First-principles data

titanium nitride in Fm-3m, No. 225, random substitution of titanium by copper, defect-to-lattice-site ratio 2.9:100, corresponding to 6% of the titanium positions by PBEsol => r.m.s. atomic displacement √⟨u²⟩ relative to the lattice sites 0.05 Å, peak principal strain w.r.t. the perfect crystal of equal volume, any cell, error up to 2 percentage points 0.2 %
RuSi in Pm-3m, randomly placed F atoms on Ru sites, 6.1 per 100 lattice sites, or 12% of the Ru sites by PBEsol (remark: many defects may have changed form on relaxing) => r.m.s. atomic displacement √⟨u²⟩ relative to the lattice sites 0.27 Å, peak principal strain w.r.t. the perfect crystal of equal volume, any cell, error up to 2 percentage points 1.0 %
molybdenum in Im-3m, No. 229, random substitution of molybdenum by tungsten, concentration of 12.0 per 100 host sites by PBEsol => r.m.s. atomic displacement √⟨u²⟩ relative to the lattice sites 0.00 Å, peak principal strain w.r.t. the perfect crystal of equal volume, any cell, error up to 2 percentage points 0.2 %
aluminum in Fm-3m, No. 225, random substitution of aluminum by tantalum, concentration of 5.8 per 100 host sites by PBEsol => r.m.s. atomic displacement √⟨u²⟩ relative to the lattice sites 0.06 Å, peak principal strain w.r.t. the perfect crystal of equal volume, any cell, error up to 2 percentage points 0.6 %
nickel monosilicide in Pnma, No. 62, random substitution of nickel by molybdenum, defect-to-lattice-site ratio 6.2:100, corresponding to 12% of the nickel positions by PBEsol (remark: a cell changed shape, which a film might not allow) => r.m.s. atomic displacement √⟨u²⟩ relative to the lattice sites 0.15 Å, peak principal strain w.r.t. the perfect crystal of equal volume, any cell, error up to 2 percentage points 6.3 %
IrAl in Pm-3m, randomly placed Si atoms on Al sites, 6.1 per 100 lattice sites, or 12% of the Al sites by PBEsol (remark: a cell changed shape, which a film might not allow) => r.m.s. atomic displacement √⟨u²⟩ relative to the lattice sites 0.06 Å, peak principal strain w.r.t. the perfect crystal of equal volume, any cell, error up to 2 percentage points 5.7 %
ruthenium aluminide in Pm-3m, No. 221, random substitution of aluminum by germanium, defect-to-lattice-site ratio 11.8:100, corresponding to 24% of the aluminum positions by PBEsol => r.m.s. atomic displacement √⟨u²⟩ relative to the lattice sites 0.04 Å, peak principal strain w.r.t. the perfect crystal of equal volume, any cell, error up to 2 percentage points 0.2 %